Q: What does r²SCAN+rVV10 give for montroydite (mercury(II) oxide) (Pnma, no. 62)?
A: The hole effective mass (harmonic mean over directions) is 1.221 m₀.

Task: estimate the DFT-HSE06 result for CaGeSeO₆ (P312, no. 149) (remark: doubtful).
Answer: hole effective mass (harmonic mean over directions) 5.094 m₀

Q: What does r²SCAN+D4 give for BiAsSe₃ (R3m, no. 160)?
A: The hole effective mass (harmonic mean over directions) is 0.916 m₀.

Task: estimate the rVV10 result for C14H14Cl2N2OZn (P-1) (at 3 GPa) (remark: doubtful: the cell isn't fully relaxed).
Answer: hole effective mass (harmonic mean over directions) 1.972 m₀

Task: estimate the optB88-vdW result for C₇H₁₀NO₅P (P-1, no. 2) (remark: doubtful).
Answer: hole effective mass (harmonic mean over directions) 3.106 m₀

Q: What does r²SCAN+D3(BJ) give for C₆H₈As₂ (P2₁/c, no. 14)?
A: The hole effective mass (harmonic mean over directions) is 0.425 m₀.

Q: What does DFT-PBEsol give for MgAgAlSe₃ (Cm, no. 8) (uniaxially strained by -3% along [010])?
A: The hole effective mass (harmonic mean over directions) is 0.814 m₀, the strain energy is 3.640 meV/atom and the applied uniaxial stress (σ > 0 for tension) is -1.546 GPa.

Q: What does rev-vdW-DF2 give for Ga5Al3Se5S3 (P3m1) (at 3 GPa)?
A: The hole effective mass (harmonic mean over directions) is 0.354 m₀.